[MACE-MPA-0 (machine-learned potential)] Mg4La2NiAu (Amm2): shear modulus (Hill average) = 22.44 GPa, Young's modulus (Hill average) = 58.93 GPa, Poisson's ratio (Hill average) = 0.313, longitudinal speed of sound in a polycrystal = 3.869 km/s, transverse speed of sound in a polycrystal = 2.019 km/s, elastic Debye temperature = 233.9 K
[r2SCAN] Mg3YSc3 (P63/m), (0001) surface, 5.2 Å film: mean distance to the nearest neighbour = 3.112 Å, distance between the film's outermost nuclei = 2.979 Å, shortest distance between two atoms = 3.057 Å
[PBEsol] Mg₂Cd₃STe₄(100) surface (Imm2, #44), 6.7 Å film: surface energy = 0.33 J/m²
[SevenNet-0 (machine-learned potential)] Bi₂Fe₄SO₈ (Pm, #6), far pair (remark: not the ground state): interaction energy of the pair (negative for attraction) = -0.135 eV
[PBEsol] Rh₆NiAl₅ (Cmmm, #65): formation energy = -0.91 eV per atom
[PBEsol] hexagonal perovskite Ba₅Ta₄O₁₅, Hf on the Ba site (site 1 of 3), 1 in 5: substitution energy = 4.00 eV
[PET-OMAD-S (machine-learned potential)] Nb₂As₃ (C2/m, #12): volume = 18.6 Å³ per atom
[HSE12s] CoPdNi₂ (P4/mmm, #123) (remark: doubtful: the cells may be in different spin or electronic states, so their differences needn't come from the stated change): density of states within about 0.2 eV of the Fermi level = 0.270 states/eV per atom, spin polarisation near the Fermi level = -18.17 %, largest spin moment on one atom = 1.988 μB
[r2SCAN] CaYSe₂F (P4/nmm, #129): formation energy = -2.76 eV per atom
[PBEsol+SOC] MnSb₄Se₇ (C2/m, #12), S on the Se site (next to 1 Mn and 3 Sb), 1 in 21 (remark: not the ground state): net spin moment of the cell = 14.98 μB, largest spin moment on one atom = 4.169 μB, largest orbital moment on one atom, in size = 0.015 μB
[r²SCAN+D3(BJ)] GeP (R-3m), sheet, 2 layers: cleavage energy = 0.33 J/m²
[r2SCAN] Pd₅Au₂Cu (Pbam, #55), Li on the Pd site (site 3 of 3), 1 in 20: lattice constant a = 5.563 Å, lattice constant b = 11.10 Å, lattice constant c = 3.910 Å, mean distance from the doped site to its 12 nearest neighbours = 2.754 Å, change in volume per atom = -0.511 %